compound	case	method	remark	result
(0001)-oriented α-Al<sub>2</sub>O<sub>3</sub> with its surface hydroxylated to 15.3 bridging OH per nm²	Sn atom (bonded to 2 Cl, and to O of the surface) of intact adsorbed SnCl2, coverage 0.73 × 10¹⁴ cm⁻²	HSE06 ΔSCF on r2SCAN+rVV10 geometries	its lab check passed, but had no case like this; its calibration, in a metal, may not carry over	binding energy E<sub>b</sub> of the tin 3d5/2 level with respect to the vacuum level of the surface without adsorbates (calibrated to one measured line) 490.99 eV
Al<sub>2</sub>O<sub>3</sub> on InGaZn<sub>4</sub>O<sub>7</sub> (both amorphous)	added Sn atom (bonded to 4 O at 2.09 to 2.44 Å; 6.7 Å into the amorphous InGaZn4O7 from the interface) at Sn on Zn's site with added H (charge +1; 6.2 Å into the amorphous InGaZn4O7 from the interface) in a stack	HSE06 ΔSCF	atoms' shifts narrowly missed their lab check; one small model of the interface; includes a wider rearrangement of the stack	Sn 3d5/2 core-electron binding energy (CEBE) relative to E<sub>v</sub> of amorphous InGaZn<sub>4</sub>O<sub>7</sub>, after one-point calibration to experiment 484.08 eV
α-cristobalite SiO<sub>2</sub>(101) surface with 4.9 F atoms per nm²	Sn atom (bonded to 4 N) of intact adsorbed Sn(NMe2)4, coverage 0.61 × 10¹⁴ cm⁻²	HSE06 ΔSCF on r2SCAN+rVV10 geometries	its lab check passed, but had no case like this; its calibration, in a metal, may not carry over	binding energy E<sub>b</sub> of the tin 3d5/2 level with respect to the vacuum level of the surface without adsorbates (calibrated to one measured line) 492.82 eV